First-principles data

Q: What does HSE06 give for Y on Zr's site next to interstitial H in monoclinic ZrO2 (P21/c) (charge -1, spin 1/2, about C1 symmetry, nucleus: Zr with 7 O at 2.03 to 2.29 Å, 3.32 Å from the atom with the most spin) (remark: hardly checked against measurements for such a metal; this charge is never the stable one; much of the isotropic part may be the PAW potential's error; the isotropic part is numerically unsure by about 3 MHz; the orbital term is left out, and may be large; the isotropic part lacks core polarization)?
A: The ⁹¹Zr principal hyperfine coupling constant of smallest magnitude is 6.08 MHz, the A(⁹¹Zr) principal value (middle in magnitude) is 9.26 MHz and the zirconium-91 principal hyperfine coupling (largest in magnitude) is 11.2 MHz.